First-principles data

At the rVV10 level, zirconium ditelluride (space group P6₃mc, hexagonal) shows a C33 of 41.53 GPa, a C44 of 8.40 GPa and a Poisson's ratio (Hill) of 0.277.

According to PBEsol, SrNiSn₂Ge (space group I4mm, tetragonal) has a C33 of 118.5 GPa, a C44 of 36.92 GPa, a Poisson's ratio (Hill) of 0.286, a longitudinal sound speed in the polycrystalline material of 4.159 km/s, a polycrystalline transverse sound velocity of 2.277 km/s and a Debye characteristic temperature from elastic data of 269.4 K.

According to PBEsol, Zr₂Ti₂BiSb (space group I4mm, tetragonal) has a C33 of 193.8 GPa, a C44 of 27.77 GPa, a Poisson's ratio (Hill) of 0.340, a longitudinal sound speed in the polycrystalline material of 4.646 km/s, a polycrystalline transverse sound velocity of 2.288 km/s and a Debye characteristic temperature from elastic data of 279.2 K.

At the PBEsol level, lithium selenogallate (space group P4̄m2, tetragonal) shows a C33 of 55.01 GPa, a C44 of 15.93 GPa, a Poisson's ratio (Hill) of 0.319, a longitudinal sound speed in the polycrystalline material of 3.864 km/s, a polycrystalline transverse sound velocity of 1.991 km/s and a Debye characteristic temperature from elastic data of 234.4 K.

According to r2SCAN, Li₂SiWO₆ (space group R3, rhombohedral) has a C33 of 143.1 GPa, a C44 of 25.25 GPa, a Poisson's ratio (Hill) of 0.291, a longitudinal sound speed in the polycrystalline material of 5.720 km/s, a polycrystalline transverse sound velocity of 3.106 km/s and a Debye characteristic temperature from elastic data of 484.2 K.

According to HSE06, CaInCl₃ (space group R3m, rhombohedral) has a C33 of 27.59 GPa, a C44 of 13.81 GPa, a Poisson's ratio (Hill) of 0.289, a longitudinal sound speed in the polycrystalline material of 3.566 km/s, a polycrystalline transverse sound velocity of 1.942 km/s and a Debye characteristic temperature from elastic data of 202.6 K.

According to PBEsol, ThFe2Si2 (space group I4/mmm) has a C33 of 242.3 GPa, a C44 of 101.5 GPa, a Poisson's ratio (Hill) of 0.266, a longitudinal sound speed in the polycrystalline material of 5.789 km/s, a polycrystalline transverse sound velocity of 3.267 km/s and a Debye characteristic temperature from elastic data of 436.5 K.

At the r2SCAN level, Rb2AgAuH6 (space group I4/mmm) shows a C33 of 31.25 GPa, a C44 of 12.75 GPa, a Poisson's ratio (Hill) of 0.219, a longitudinal sound speed in the polycrystalline material of 2.515 km/s, a polycrystalline transverse sound velocity of 1.509 km/s and a Debye characteristic temperature from elastic data of 196.8 K.

At the rev-vdW-DF2 level, CdBi₂S₄ (space group R3̄m, rhombohedral) shows a C33 of 42.37 GPa, a C44 of 20.08 GPa, a Poisson's ratio (Hill) of 0.267 and a reciprocal of the direction-averaged inverse hole effective mass of 0.885 mₑ.

According to rVV10, VS₂H (space group R3m, rhombohedral) (using the NbS₂H cell parameters) has a C33 of 19.92 GPa and a Poisson's ratio (Hill) of 0.192.

At the WC level, BaLuTe₂F (space group P4/mmm, tetragonal) shows a C33 of 140.0 GPa, a C44 of 19.40 GPa, a Poisson's ratio (Hill) of 0.257, a longitudinal sound speed in the polycrystalline material of 3.825 km/s, a polycrystalline transverse sound velocity of 2.188 km/s and a Debye characteristic temperature from elastic data of 233.5 K.

At the PBEsol level, Ti₄GaC₂O (space group P6̄m2, hexagonal) shows a C33 of 355.3 GPa, a C44 of 124.0 GPa, a Poisson's ratio (Hill) of 0.207, a longitudinal sound speed in the polycrystalline material of 8.237 km/s, a polycrystalline transverse sound velocity of 5.008 km/s and a Debye characteristic temperature from elastic data of 729.5 K.

At the r2SCAN level, Ba₅Sn (space group P4/mmm, tetragonal) shows a C33 of 12.63 GPa, a C44 of 7.23 GPa, a Poisson's ratio (Hill) of 0.328, a longitudinal sound speed in the polycrystalline material of 2.076 km/s, a polycrystalline transverse sound velocity of 1.051 km/s and a Debye characteristic temperature from elastic data of 91.14 K.

According to PBEsol, Cs₂SCl₂Br₄ (space group I4/mmm, tetragonal) has a C33 of 19.85 GPa, a C44 of 8.11 GPa, a Poisson's ratio (Hill) of 0.261, a longitudinal sound speed in the polycrystalline material of 2.276 km/s, a polycrystalline transverse sound velocity of 1.294 km/s and a Debye characteristic temperature from elastic data of 135.3 K.

According to HSE06, SrNiGa₆ (space group P4/mmm, tetragonal) has a C33 of 144.9 GPa, a C44 of 29.44 GPa, a Poisson's ratio (Hill) of 0.275, a longitudinal sound speed in the polycrystalline material of 4.355 km/s, a polycrystalline transverse sound velocity of 2.427 km/s and a Debye characteristic temperature from elastic data of 304.2 K.

At the PBEsol level, Nb₆FeSb₂ (space group P6̄2m, hexagonal) shows a C33 of 252.5 GPa, a C44 of 69.37 GPa, a Poisson's ratio (Hill) of 0.331, a longitudinal sound speed in the polycrystalline material of 5.547 km/s, a polycrystalline transverse sound velocity of 2.789 km/s and a Debye characteristic temperature from elastic data of 357.1 K.

According to PBEsol, Cr₂PtPdNi₂ (space group P4/mmm, tetragonal) (remark: not the ground state; doubtful) has a C33 of 332.7 GPa, a C44 of 145.4 GPa, a Poisson's ratio (Hill) of 0.310, a longitudinal sound speed in the polycrystalline material of 5.832 km/s, a polycrystalline transverse sound velocity of 3.060 km/s and a Debye characteristic temperature from elastic data of 442.9 K.

At the PBEsol level, ScNi₂InN (space group P4/mmm, tetragonal) shows a C33 of 355.4 GPa, a C44 of 37.54 GPa, a Poisson's ratio (Hill) of 0.333, a longitudinal sound speed in the polycrystalline material of 5.593 km/s, a polycrystalline transverse sound velocity of 2.799 km/s and a Debye characteristic temperature from elastic data of 395.0 K.

At the PBEsol level, CaHfCl6 (space group R-3) shows a C33 of 35.29 GPa, a C44 of 17.64 GPa, a Poisson's ratio (Hill) of 0.202, a longitudinal sound speed in the polycrystalline material of 3.022 km/s, a polycrystalline transverse sound velocity of 1.847 km/s and a Debye characteristic temperature from elastic data of 204.2 K.

At the r2SCAN level, MgCd₃Se₂Te₂ (space group P3m1, trigonal) shows a C33 of 73.36 GPa, a C44 of 11.72 GPa, a Poisson's ratio (Hill) of 0.357, a longitudinal sound speed in the polycrystalline material of 3.525 km/s, a polycrystalline transverse sound velocity of 1.661 km/s and a Debye characteristic temperature from elastic data of 176.0 K.

At the PBEsol level, Ba₃Nb₂TiO₉ (space group P3̄m1, trigonal) shows a C33 of 309.4 GPa, a C44 of 110.0 GPa, a Poisson's ratio (Hill) of 0.260, a longitudinal sound speed in the polycrystalline material of 6.945 km/s, a polycrystalline transverse sound velocity of 3.958 km/s and a Debye characteristic temperature from elastic data of 554.3 K.

According to r²SCAN+D3(BJ), ruthenium(VIII) oxide (space group I4̄2m, tetragonal) has a C33 of 27.76 GPa, a C44 of 12.73 GPa and a Poisson's ratio (Hill) of 0.211.

According to r2SCAN, Al₃Te₂ (space group R3̄m, rhombohedral) has a C33 of 95.39 GPa, a C44 of 35.84 GPa, a Poisson's ratio (Hill) of 0.260, a longitudinal sound speed in the polycrystalline material of 4.439 km/s, a polycrystalline transverse sound velocity of 2.529 km/s and a Debye characteristic temperature from elastic data of 289.1 K.

At the r2SCAN level, LiZnGe (space group P6₃/mmc, hexagonal) shows a C33 of 75.18 GPa, a C44 of 11.80 GPa, a Poisson's ratio (Hill) of 0.277, a longitudinal sound speed in the polycrystalline material of 4.382 km/s, a polycrystalline transverse sound velocity of 2.435 km/s and a Debye characteristic temperature from elastic data of 320.1 K.